Task: estimate the r2SCAN+rVV10 result for the reaction O-GaMe2* + H2O → O-GaMe(OH)* + CH4 (co-reactant's ligand exchange; following O-H* + GaMe3 → O-GaMe2* + CH4; the grafted Ga is bonded to one O and one OH of the surface) on hydroxylated monoclinic-phase HfO2(-111) at 2.3 terminal plus 2.3 bridging OH per nm² (1.31 nm² cell).
Answer: length of the new gallium–oxygen bond in the reaction product 1.92 angstrom

Task: estimate the r2SCAN+rVV10 result for the reaction OH* + MeOH → OMe* + H2O (surface group's replacement) on hydroxylated β-Ga2O3(010), with 5.8 terminal OH and 5.8 bridging OH per nm² (1.37 nm² cell).
Answer: r(Ga-O), bond formed, in the product geometry 1.86 angstrom

Task: estimate the r2SCAN+rVV10 result for the reaction Y-O-H* + GaMe3 → Y-O-GaMe2* + CH4 (next cycle's ligand exchange; following O-H* + YCp3 → O-Y(C5H5)2* + CpH and then O-Y(C5H5)2* + H2O → O-Y(C5H5)(OH)* + CpH and then O-Y(C5H5)(OH)* + H2O → O-Y(OH)2* + CpH; the grafted Y is bonded to three O and one OH of the surface) on OH-terminated α-cristobalite SiO2(101) with 4.9 OH nm⁻² as single silanols (1.63 nm² cell) (remark: a surface group had already gained or lost an atom, unlike in the equation; the starting fragment isn't quite the equation's).
Answer: length of the new gallium–oxygen bond in the reaction product 1.81 angstrom